Calculations on marcasite-type RuSb2 (-1.5% isotropic strain within the (100) plane) with PET-OMat-S (machine-learned potential) yield a lowest optical phonon frequency at Γ (imaginary shown as negative) of 85.94 cm⁻¹.